First-principles data

Task: estimate the DFT-PBE result for a neutral vacant Sn site (site 1 of 2) in ordered Sn$_{0.2}$Si$_{0.8}$ in Cm, monoclinic (periodic cell with 30 atoms).
Answer: mean radial displacement of the defect's first coordination shell (positive outward) -0.365 Å and maximum change in position of a host atom 0.673 Å